DFT results

β-Si3N4(0001) with 6.0 OH and 6.0 NH per nm², carrying the product of O-H* + Ru(cymene)(chd) → O-Ru(cymene)(chd·H)*, H2 adsorbed, 1.50 nm² cell; ωB97M-V//r²SCAN+rVV10 (remark: not checked against measurements; the slab has a lower form); E_ads of the molecule (negative = bound): -0.11 eV
Si(100)-(2×1), with one H on each dimer atom, reaction Mo(NtBu)2(NMe2)2 → MoC12H30N4(H)* (in which the surface's Si-H bond parts, with what it took from the surface in brackets; Mo(NtBu)2(NMe2)2 = bis(tert-butylimido)bis(dimethylamido)molybdenum), 2.36 nm² cell, gas at 10 Pa; transition-state theory on HSE06-D3(BJ)//r²SCAN+rVV10 (remark: r2SCAN+rVV10 missed its lab check on sticking probabilities; from a constrained structure, not a true saddle; other bonds change too; the product can fall back, so it assumes a further step that takes 1 s; with estimated vibrations); lg(r_net / s⁻¹) per site, competing pathways excluded, T = 150 °C: -8.0; lg(r_net / s⁻¹) per site, competing pathways excluded, T = 250 °C: -9.4; lg(r_net / s⁻¹) per site, competing pathways excluded, T = 350 °C: -10.4; lg(r_net / s⁻¹) per site, competing pathways excluded, T = 450 °C: -11.0